Computed values

[PBEsol] (101) surface of α-cristobalite SiO2 with 4.9 Q³ silanols/nm², band of the O-H stretch of OH bonded to Al and Hf (one mode per cell) at the reacting site after the step Hf-O-H* + AlMe3 → Hf-O-AlMe2* + CH4 (earlier: HfCl4 binds at O-H and loses Cl as HCl, then H2O replaces the grafted group's Cl with OH, releasing HCl (three times)), 1.6 nm² surface cell (remark: not checked against measurements; the product may have lower forms): infrared intensity (per cell, field normal to the surface) = 25 km/mol